BaVF₆ (112̄0) surface in R3̄m, 3.7 Å slab by HISS => theoretical bandgap 4.81 eV
La₂CrO₆ (001) surface in C2/c, 12.0 Å slab by PBEsol => ionization energy 5.09 eV